Relaxed structures from a DFT study of the reaction AlI* → Al* + I* on Al/Co-terminated CoAl(110) precovered with 6.6 O per nm²

They can include metastable forms and reference structures, such as a clean host or a free molecule. Learned potentials proposed many of the starting structures, and made any amorphous part.

A slab (Al32Co32O6), relaxed in rev-vdW-DF2 with the first 32 atoms held:
70
Lattice="9.8332 0 0 -3.2777 9.2708 0 0 0 22.5" pbc="T T F"
Al 0 0 6
Co 2.458 0 6
Al 4.917 0 6
Co 7.375 0 6
Co -0.819 2.318 6
Al 1.639 2.318 6
Co 4.097 2.318 6
Al 6.555 2.318 6
Al -1.639 4.635 6
Co 0.819 4.635 6
Al 3.278 4.635 6
Co 5.736 4.635 6
Co -2.458 6.953 6
Al 0 6.953 6
Co 2.458 6.953 6
Al 4.917 6.953 6
Co 0.819 1.159 8.007
Al 3.278 1.159 8.007
Co 5.736 1.159 8.007
Al 8.194 1.159 8.007
Al 0 3.477 8.007
Co 2.458 3.477 8.007
Al 4.917 3.477 8.007
Co 7.375 3.477 8.007
Co -0.819 5.794 8.007
Al 1.639 5.794 8.007
Co 4.097 5.794 8.007
Al 6.555 5.794 8.007
Al -1.639 8.112 8.007
Co 0.819 8.112 8.007
Al 3.278 8.112 8.007
Co 5.736 8.112 8.007
Co 2.461 0.008 10.012
Al 1.655 2.307 9.977
Co 4.09 2.313 10.011
Al 6.578 2.316 9.982
Al -1.623 4.624 9.974
Al 3.29 4.64 9.991
Co 5.723 4.644 9.993
Al 0.009 6.933 9.982
Al 4.911 6.957 9.995
Co 7.362 6.963 9.993
Al 1.658 9.258 10.018
Al 6.556 9.258 9.991
Co 7.377 0.006 10.053
Co -0.803 2.31 10.05
Co 0.833 4.622 10.051
Co 2.453 6.949 10.053
Co 0.784 1.194 11.842
Co 2.414 3.498 11.842
Co 5.712 1.246 11.878
Co 7.297 3.567 11.855
Co -0.93 5.837 11.854
Co 4.136 5.776 11.9
Co 0.729 8.106 11.877
Co 5.766 8.081 11.9
Al 6.528 5.814 12.109
Al 4.887 3.552 12.154
Al -1.72 8.115 12.155
Al 3.219 1.2 12.276
Al 3.184 8.178 12.325
Al 8.102 1.231 12.373
Al 1.54 5.857 12.374
Al -0.143 3.579 12.463
O -0.302 1.948 13.191
O 4.522 2.091 13.152
O 1.342 4.27 13.191
O 2.971 6.601 13.161
O -0.464 8.946 13.153
O 4.599 8.906 13.161
